{"formula": "m-HfO₂(-111) (bare, then O exchanged for 2 F, 0.8/nm²)", "case": "recoil ejection of HfF from the surface, outward-normal kick to the whole HfF group incl. shared ligands, 5 Hf-O, 1 Hf-F and 1 F-Hf bonds to the surface, Hf 1.23 Å below the highest atom, 1.31 nm² cell, 0 K, one trajectory, 19.28 eV recoil, departing fragment = kicked atoms plus ligands that stayed on them, minus any that broke away", "xc": "r2SCAN molecular dynamics", "remark": "may be off, as the trajectory didn't conserve energy well", "spin moment integrated in the departing fragment's atomic spheres at 146.69 fs [μB]": 0.00, "spin moment integrated in the departing fragment's atomic spheres at 186.24 fs [μB]": 0.00, "spin moment integrated in the departing fragment's atomic spheres at 226.66 fs [μB]": 0.00, "spin moment integrated in the departing fragment's atomic spheres at 275.3 fs [μB]": 0.00, "spin moment integrated in the departing fragment's atomic spheres at 327.47 fs [μB]": 0.00}